Computed values

According to PBEsol, the (001) surface of FeCr2S4 (space group C2/m) (10.2 Å film) has a total magnetic moment per atom of 0.4 μ_B/atom.